First-principles data

tetragonal LaAu2Zn2 [I4/mmm], (100) slab, 8.2 Å slab
functional: r2SCAN+SOC
density of states within about 0.2 eV of the Fermi level: 0.543 states/eV per atom

orthorhombic Sc2Co2Zn [Immm], (100) slab, 5.9 Å slab
functional: r2SCAN meta-GGA
density of states within about 0.2 eV of the Fermi level: 0.848 states/eV per atom

tetragonal SrPtGa3 [I4mm], (100) slab, 10.9 Å slab
functional: DFT (PBEsol)
remark: doubtful
density of states within about 0.2 eV of the Fermi level: 0.495 states/eV per atom

monoclinic Ca2RuSi2 [C2/m], (010) slab, 6.4 Å slab
functional: DFT (PBEsol)
density of states within about 0.2 eV of the Fermi level: 0.621 states/eV per atom

4Ha-TaSe2, ultrathin sheet, 2-layer
functional: rVV10
density of states within about 0.2 eV of the Fermi level: 0.849 states/eV per atom

tetragonal Pd7BiTe2 [I4/mmm]
functional: r2SCAN meta-GGA
density of states within about 0.2 eV of the Fermi level: 0.433 states/eV per atom

orthorhombic LaCoO3 [Pnma], (100) slab, 10.6 Å slab
functional: r2SCAN meta-GGA
density of states within about 0.2 eV of the Fermi level: 0.185 states/eV per atom
spin polarisation near the Fermi level: -40.07 %
largest spin moment on one atom: 2.199 μB

tetragonal IrCo4Al5 [P4/mmm]
functional: HSE06 hybrid DFT
density of states within about 0.2 eV of the Fermi level: 0.231 states/eV per atom

tetragonal Ta4VMn5 [P4/mmm]
functional: DFT (PBEsol)
density of states within about 0.2 eV of the Fermi level: 0.307 states/eV per atom
shear modulus (Hill average): 113.1 GPa
Young's modulus (Hill average): 296.1 GPa
elastic constant C11: 495.4 GPa
elastic constant C12: 137.5 GPa
elastic constant C13: 139.9 GPa

TiV2Mo, slab model of the (110) surface, about 9 Å thick, with zirconium in place of the outermost titanium
functional: r2SCAN meta-GGA
density of states within about 0.2 eV of the Fermi level: 1.412 states/eV per atom

tetragonal AuSn [P4/mmm], (110) slab, 9.7 Å slab
functional: r2SCAN meta-GGA
remark: doubtful
density of states within about 0.2 eV of the Fermi level: 0.376 states/eV per atom

hexagonal Cu2Sn3 [P63/mmc]
functional: r2SCAN meta-GGA
density of states within about 0.2 eV of the Fermi level: 0.382 states/eV per atom

MgPt5Pd2 [I4/mmm], (100) surface, 3.9 Å film
functional: BEEF-vdW
remark: doubtful
density of states within about 0.2 eV of the Fermi level: 1.290 states/eV per atom

Ti5Ru4Ga [P4/mmm], (110) surface, 4.3 Å film
functional: HSE06 hybrid DFT
density of states within about 0.2 eV of the Fermi level: 0.543 states/eV per atom

monoclinic BaPt2GeBi [P21/m], (010) slab, 4.7 Å slab
functional: HISS+SOC
density of states within about 0.2 eV of the Fermi level: 0.429 states/eV per atom

MnIr5, slab model of the (010) surface, about 11 Å thick, with rhodium in place of the outermost iridium
functional: r2SCAN meta-GGA
density of states within about 0.2 eV of the Fermi level: 1.135 states/eV per atom
spin polarisation near the Fermi level: 28.84 %
largest spin moment on one atom: 3.534 μB

tetragonal HfTiGe [I4/mmm]
functional: r2SCAN meta-GGA
density of states within about 0.2 eV of the Fermi level: 0.841 states/eV per atom

Mg3AuAg2 [P4/mmm], (110) surface, 9.3 Å film
functional: DFT (PBEsol)
remark: doubtful
density of states within about 0.2 eV of the Fermi level: 0.309 states/eV per atom

tetragonal Ga6Sn [P4/nbm], (100) slab, 8.6 Å slab
functional: r2SCAN meta-GGA
remark: doubtful
density of states within about 0.2 eV of the Fermi level: 0.360 states/eV per atom

hexagonal Y4SnC2Bi [P-6m2]
functional: HSE06 hybrid DFT
density of states within about 0.2 eV of the Fermi level: 0.295 states/eV per atom

Co2Al3 [I4/mmm]
functional: r2SCAN meta-GGA
density of states within about 0.2 eV of the Fermi level: 0.267 states/eV per atom
spin polarisation near the Fermi level: 54.54 %
shear modulus (Hill average): 91.46 GPa
Young's modulus (Hill average): 230.6 GPa
elastic constant C11: 251.9 GPa
elastic constant C12: 124.7 GPa

BaZnGa [P63/mmc], (11-20) surface, 10.9 Å film
functional: rev-vdW-DF2
density of states within about 0.2 eV of the Fermi level: 0.933 states/eV per atom

delta-Cr, (001) slab, 8.4 Å slab
functional: DFT (PBEsol)
density of states within about 0.2 eV of the Fermi level: 1.322 states/eV per atom

Ir2MnTe6, slab model of the (010) surface, thickness: approx. 8 Å, indexing: ordered cell
functional: BEEF-vdW
density of states within about 0.2 eV of the Fermi level: 0.548 states/eV per atom
spin polarisation near the Fermi level: 3.18 %
largest spin moment on one atom: 3.273 μB